Simulation summary

Q: What does r2SCAN meta-GGA give for Hf3CPN (P-3m1)?
A: The ε_2 at 0.5 eV excluding the intraband (Drude) term is 64, the ε_2 at 0.75 eV excluding the intraband (Drude) term is 48, the ε_2 at 1 eV excluding the intraband (Drude) term is 35, the ε_2 at 1.25 eV excluding the intraband (Drude) term is 30, the ε_2 at 1.5 eV excluding the intraband (Drude) term is 35 and the ε_2 at 2 eV excluding the intraband (Drude) term is 13.

Q: What does r2SCAN meta-GGA give for SrPt (P63/mmc)?
A: The ε_2 at 3 eV excluding the intraband (Drude) term is 7.4 and the ε_2 at 5 eV excluding the intraband (Drude) term is 9.6.

Q: What does r2SCAN meta-GGA give for Zr6Ir5Cu (Immm)?
A: The ε_2 at 0.5 eV excluding the intraband (Drude) term is 58, the ε_2 at 0.75 eV excluding the intraband (Drude) term is 39, the ε_2 at 1 eV excluding the intraband (Drude) term is 36, the ε_2 at 1.25 eV excluding the intraband (Drude) term is 36, the ε_2 at 1.5 eV excluding the intraband (Drude) term is 23 and the ε_2 at 2 eV excluding the intraband (Drude) term is 14.

Task: estimate the r2SCAN meta-GGA result for Ca2Rh3GaGe4 (P-4m2).
Answer: ε_2 at 3 eV excluding the intraband (Drude) term 8.0 and ε_2 at 5 eV excluding the intraband (Drude) term 7.1

Task: estimate the r2SCAN meta-GGA result for Zr3N2 (R-3c).
Answer: ε_2 at 0.5 eV excluding the intraband (Drude) term 56, ε_2 at 0.75 eV excluding the intraband (Drude) term 40, ε_2 at 1 eV excluding the intraband (Drude) term 29, ε_2 at 1.25 eV excluding the intraband (Drude) term 23, ε_2 at 1.5 eV excluding the intraband (Drude) term 16 and ε_2 at 2 eV excluding the intraband (Drude) term 12

Q: What does r2SCAN meta-GGA give for Mg4NiBi2 (I4/mcm)?
A: The ε_2 at 3 eV excluding the intraband (Drude) term is 13 and the ε_2 at 5 eV excluding the intraband (Drude) term is 5.4.

Task: estimate the r2SCAN meta-GGA result for Mg2Zr (Cmcm).
Answer: ε_2 at 3 eV excluding the intraband (Drude) term 13 and ε_2 at 5 eV excluding the intraband (Drude) term 4.1

Q: What does r2SCAN meta-GGA give for Ru2VGa (Fm-3m)?
A: The ε_2 at 3 eV excluding the intraband (Drude) term is 39 and the ε_2 at 5 eV excluding the intraband (Drude) term is 9.9.

Task: estimate the r2SCAN meta-GGA result for La2PdGe (P21/m).
Answer: ε_2 at 0.5 eV excluding the intraband (Drude) term 46, ε_2 at 0.75 eV excluding the intraband (Drude) term 32, ε_2 at 1 eV excluding the intraband (Drude) term 29, ε_2 at 1.25 eV excluding the intraband (Drude) term 22, ε_2 at 1.5 eV excluding the intraband (Drude) term 20 and ε_2 at 2 eV excluding the intraband (Drude) term 17

Task: estimate the r2SCAN meta-GGA result for La3Pd2Ga3 (P-62m).
Answer: ε_2 at 3 eV excluding the intraband (Drude) term 8.8 and ε_2 at 5 eV excluding the intraband (Drude) term 6.9

Q: What does r2SCAN meta-GGA give for Sc2Co3Ru (R-3m)?
A: The ε_2 at 0.5 eV excluding the intraband (Drude) term is 60, the ε_2 at 0.75 eV excluding the intraband (Drude) term is 53, the ε_2 at 1 eV excluding the intraband (Drude) term is 40, the ε_2 at 1.25 eV excluding the intraband (Drude) term is 44, the ε_2 at 1.5 eV excluding the intraband (Drude) term is 41 and the ε_2 at 2 eV excluding the intraband (Drude) term is 25.

Q: What does r2SCAN meta-GGA give for Ca2Ni4Sb3As (P-4m2)?
A: The ε_2 at 0.5 eV excluding the intraband (Drude) term is 79, the ε_2 at 0.75 eV excluding the intraband (Drude) term is 44, the ε_2 at 1 eV excluding the intraband (Drude) term is 30, the ε_2 at 1.25 eV excluding the intraband (Drude) term is 19, the ε_2 at 1.5 eV excluding the intraband (Drude) term is 13 and the ε_2 at 2 eV excluding the intraband (Drude) term is 8.3.

Task: estimate the r2SCAN meta-GGA result for Cu2As (P4/nmm).
Answer: ε_2 at 3 eV excluding the intraband (Drude) term 19 and ε_2 at 5 eV excluding the intraband (Drude) term 8.8

Task: estimate the r2SCAN meta-GGA result for CaIr2Zn3 (Cmcm).
Answer: ε_2 at 3 eV excluding the intraband (Drude) term 7.4 and ε_2 at 5 eV excluding the intraband (Drude) term 8.0

Q: What does r2SCAN meta-GGA give for silver (R-3m)?
A: The ε_2 at 3 eV excluding the intraband (Drude) term is 0.39 and the ε_2 at 5 eV excluding the intraband (Drude) term is 4.0.

Task: estimate the r2SCAN meta-GGA result for La2NiSi2 (C2/m).
Answer: ε_2 at 0.5 eV excluding the intraband (Drude) term 45, ε_2 at 0.75 eV excluding the intraband (Drude) term 31, ε_2 at 1 eV excluding the intraband (Drude) term 26, ε_2 at 1.25 eV excluding the intraband (Drude) term 23, ε_2 at 1.5 eV excluding the intraband (Drude) term 19 and ε_2 at 2 eV excluding the intraband (Drude) term 16

Q: What does r2SCAN meta-GGA give for SrScAu (P4/nmm)?
A: The ε_2 at 0.5 eV excluding the intraband (Drude) term is 42, the ε_2 at 0.75 eV excluding the intraband (Drude) term is 22, the ε_2 at 1 eV excluding the intraband (Drude) term is 19, the ε_2 at 1.25 eV excluding the intraband (Drude) term is 14, the ε_2 at 1.5 eV excluding the intraband (Drude) term is 18 and the ε_2 at 2 eV excluding the intraband (Drude) term is 14.

Task: estimate the r2SCAN meta-GGA result for HoGa3 (P63/mmc).
Answer: ε_2 at 0.5 eV excluding the intraband (Drude) term 61, ε_2 at 0.75 eV excluding the intraband (Drude) term 61, ε_2 at 1 eV excluding the intraband (Drude) term 61, ε_2 at 1.25 eV excluding the intraband (Drude) term 60, ε_2 at 1.5 eV excluding the intraband (Drude) term 52 and ε_2 at 2 eV excluding the intraband (Drude) term 36

Task: estimate the r2SCAN meta-GGA result for TaNiPt (Ama2).
Answer: ε_2 at 3 eV excluding the intraband (Drude) term 30 and ε_2 at 5 eV excluding the intraband (Drude) term 13

Task: estimate the r2SCAN meta-GGA result for Ca2Yb(BO3)2 (C2/m).
Answer: ε_2 at 0.5 eV excluding the intraband (Drude) term 2.4, ε_2 at 0.75 eV excluding the intraband (Drude) term 2.0, ε_2 at 1 eV excluding the intraband (Drude) term 2.5, ε_2 at 1.25 eV excluding the intraband (Drude) term 1.6, ε_2 at 1.5 eV excluding the intraband (Drude) term 0.82 and ε_2 at 2 eV excluding the intraband (Drude) term 0.82

Task: estimate the r2SCAN meta-GGA result for MgHfRh2 (Fm-3m).
Answer: ε_2 at 0.5 eV excluding the intraband (Drude) term 84, ε_2 at 0.75 eV excluding the intraband (Drude) term 69, ε_2 at 1 eV excluding the intraband (Drude) term 56, ε_2 at 1.25 eV excluding the intraband (Drude) term 39, ε_2 at 1.5 eV excluding the intraband (Drude) term 23 and ε_2 at 2 eV excluding the intraband (Drude) term 7.8

Task: estimate the r2SCAN meta-GGA result for Co6IrPt (P-6m2).
Answer: ε_2 at 0.5 eV excluding the intraband (Drude) term 53, ε_2 at 0.75 eV excluding the intraband (Drude) term 34, ε_2 at 1 eV excluding the intraband (Drude) term 31, ε_2 at 1.25 eV excluding the intraband (Drude) term 39, ε_2 at 1.5 eV excluding the intraband (Drude) term 45 and ε_2 at 2 eV excluding the intraband (Drude) term 39

Task: estimate the r2SCAN+rVV10 result for Sr3LaTe4 (Cmmm).
Answer: ε_2 at 0.5 eV excluding the intraband (Drude) term 0.13, ε_2 at 0.75 eV excluding the intraband (Drude) term 1.0, ε_2 at 1 eV excluding the intraband (Drude) term 1.1, ε_2 at 1.25 eV excluding the intraband (Drude) term 1.6, ε_2 at 1.5 eV excluding the intraband (Drude) term 0.99 and ε_2 at 2 eV excluding the intraband (Drude) term 0.48

Q: What does r2SCAN+rVV10 give for Sr2Rh3PtBi4 (P-4m2)?
A: The ε_2 at 0.5 eV excluding the intraband (Drude) term is 49, the ε_2 at 0.75 eV excluding the intraband (Drude) term is 46, the ε_2 at 1 eV excluding the intraband (Drude) term is 30, the ε_2 at 1.25 eV excluding the intraband (Drude) term is 25, the ε_2 at 1.5 eV excluding the intraband (Drude) term is 13 and the ε_2 at 2 eV excluding the intraband (Drude) term is 10.